Aurivillius-phase SrBi2Ta2O9 (#36), Al_Ta center by r2SCAN meta-GGA -> Bader charge of the Al atom in charge state 0 2.60 e, Bader charge of the Al atom in charge state -2 2.61 e